First-principles data

HSE06 + transition-state theory with a kT/h prefactor run on Si dangling bond with mixed back-bonding (two O, one Si) near SiO₂-covered Si(110), 1.4 Å into the amorphous SiO2 from interface 1, total charge 0, reaction: among the atoms of Si• + H2S, a step that breaks S-H and forms Si-H (remark: one path at one site in one model; a more direct path may be much lower; the products have a lower arrangement; not checked against measurements) finished: log10 kr (s⁻¹, ZPE-corrected, T = 125 °C) = 9.7, log10 kr (s⁻¹, ZPE-corrected, T = 400 °C) = 11.3
HISS + transition-state theory with a kT/h prefactor run on •Si≡O3 defect near the interface of SiO₂ on Si-strained Si₀.₇₅Ge₀.₂₅(110), 4.3 Å into the amorphous SiO2 from interface 2, total charge 0, reaction: Si• + H2S → Si-SH + H (remark: one path at one site in one model; the bonds that change differ from those named; only one step of a longer route, starting from an intermediate; not checked against measurements) finished: log10 kr (s⁻¹, ZPE-corrected, T = 125 °C) = 4.1, log10 kr (s⁻¹, ZPE-corrected, T = 400 °C) = 7.9
r2SCAN+rVV10 + transition-state theory with a kT/h prefactor run on a Si dangling bond (backed by three C) near the interface of SiO2 on the polar faces of 4H-SiC, 0.8 Å into the 4H-SiC from interface 1, the Si face, (0001), of 4H-SiC against SiO2, total charge 0, reaction: Si-H + H′2 → Si-H′ + HH′ (remark: one path at one site in one model; an end point may not be fully relaxed; the products have a lower arrangement; the same calculation in HSE06 missed its lab check) finished: log10 kr (s⁻¹, ZPE-corrected, T = 125 °C) = -19.7, log10 kr (s⁻¹, ZPE-corrected, T = 400 °C) = -6.2